{"compound": "MnNi15Ge4", "space_group": "P4/mmm", "method": "DFT-r2SCAN", "n(Ge 4p) per atom summed over filled states": 3.1, "mean energy of the filled germanium 4p states measured from the Fermi level [eV]": -4.97}
{"compound": "Ti5Mn4Pd", "space_group": "P4/mmm", "method": "DFT-r2SCAN", "n(Ti 3d) per atom summed over filled states": 2.9, "mean energy of the filled titanium 3d states measured from the Fermi level [eV]": -1.88, "n(Mn 3d) per atom summed over filled states": 6.0, "mean energy of the filled manganese 3d states measured from the Fermi level [eV]": -1.73, "n(Pd 4d) per atom summed over filled states": 9.2, "mean energy of the filled palladium 4d states measured from the Fermi level [eV]": -4.18}
{"compound": "Ir2NiZr", "space_group": "P4/mmm, no. 123", "method": "DFT-r2SCAN", "n(Zr 4d) per atom summed over filled states": 3.1, "mean energy of the filled zirconium 4d states measured from the Fermi level [eV]": -3.35, "n(Ni 3d) per atom summed over filled states": 8.8, "mean energy of the filled nickel 3d states measured from the Fermi level [eV]": -1.96, "n(Ir 5d) per atom summed over filled states": 8.0, "mean energy of the filled iridium 5d states measured from the Fermi level [eV]": -3.11}
{"compound": "Cu5Y4La", "space_group": "P4/mmm, no. 123", "method": "DFT-r2SCAN", "n(Cu 3d) per atom summed over filled states": 9.7, "mean energy of the filled copper 3d states measured from the Fermi level [eV]": -3.13}